When Y-site Sr in CaCu5-type YNi$_{5}$ (1 of 6 replaced) is calculated with DFT (PBEsol) (remark: doubtful), the net spin moment of the cell is 8.263 μB. We ran SevenNet-l3i5 (machine-learned potential) on KNaLi$_{2}$Te$_{2}$ (space group Pmma, No. 51) and found that its formation energy is -1.04 eV per atom. When the (001) facet of scheelite-type NaO$_{4}$I (d$_{slab}$ = 14.7 Å) is calculated with DFT (PBEsol), the surface energy is 0.20 J/m². We ran DFT (PBEsol) on the (111) facet of YTh$_{3}$ (space group Pm$\bar{3}$m, No. 221) (d$_{slab}$ = 8.6 Å) and found that its surface energy is 1.15 J/m². When InGaMgO$_{4}$ (space group R3m, No. 160) is calculated with PET-OMat-S (machine-learned potential), the volume is 12.1 Å³ per atom. We ran PBE0@PBE on the (100) facet of RuGeS (space group Pmn2$_{1}$, No. 31) (d$_{slab}$ = 7.4 Å) and found that its ionization energy is 4.87 eV. When the (110) facet of ZB gallium(III) arsenide (d$_{slab}$ = 6.1 Å) is calculated with DFT (LDA) (remark: doubtful: it includes the strain energy of another functional's geometry), the surface energy is 0.83 J/m². Experiment gives it a surface energy of 0.76 J/m² ((110) face, fracture surface energy). We ran DFT (PBE) on the (0001) facet of hexagonal gadolinia (space group P$\bar{3}$m1, No. 164) (d$_{slab}$ = 17.9 Å) and found that its surface energy is 0.71 J/m². When the (11-20) surface of AlB2P3 (space group P3m1) (5.1 Å film) is calculated with DFT (PBEsol), the work function is 5.36 eV. We ran DFT (PBE) on the (11$\bar{2}$0) facet of BaHgO$_{2}$ (space group R$\bar{3}$m, No. 166) (d$_{slab}$ = 8.4 Å) and found that its mean distance to the nearest neighbour is 2.128 Å, its distance between the film's outermost nuclei is 5.945 Å and its shortest distance between two atoms is 1.969 Å. When LiAgSnSb$_{2}$ (space group P$\bar{4}$m2, No. 115) is calculated with DFT (LDA), the density of states within about 0.4 eV of the Fermi level is 0.224 states/eV per atom. When SrPd$_{2}$BiP (space group Fmm2, No. 42) is calculated with SCAN, the calculated band gap is 0.00 eV. We ran DFT (PBEsol) on the (100) facet of ordered In$_{0.25}$Al$_{0.75}$As (space group I4/mmm, No. 139) (d$_{slab}$ = 13.4 Å) and found that its calculated band gap is 0.00 eV. When a neutral Ge vacancy defect in ordered Sn$_{0.5}$Ge$_{0.5}$O$_{2}$ (space group Pnc2, No. 30) (24-atom simulation cell, with respect to the elemental phases) is calculated with DFT (PBEsol), the formation energy is 11.52 eV. When Mg$_{6}$TeSeO$_{12}$ (space group R$\bar{3}$, No. 148) is calculated with DFT (PBEsol), the shear modulus (Hill average) is 74.84 GPa, the Young's modulus (Hill average) is 189.4 GPa, the elastic constant C11 is 245.0 GPa, the elastic constant C12 is 89.04 GPa, the elastic constant C13 is 83.21 GPa and the elastic constant C33 is 214.9 GPa. When the (101) surface of Hf2Si (space group I4/mcm) (8.0 Å film) is calculated with DFT (LDA), the work function is 3.74 eV.